MoO3·H2O (P-1): theory against experiment

Formation energy: calculated: r2SCAN+D4 -1.633 eV/atom; DFT (r2SCAN) -1.613 eV/atom; r2SCAN+rVV10 -1.635 eV/atom | expt.: -250 kcal/mol for H2MoO4, or -1.549 eV/atom (formation enthalpy, white, 298 K); -256.9 kcal/mol for H2MoO4, or -1.591 eV/atom (formation enthalpy, 298 K, white form); -1046 kJ/mol for H2MoO4, or -1.5487 eV/atom (formation enthalpy, white form)
Density: calculated: DFT (r2SCAN) 3.39 g/cm³; r2SCAN+D4 3.49 g/cm³; r2SCAN+rVV10 3.55 g/cm³ | expt.: 3.4 g/cm³ (triclinic)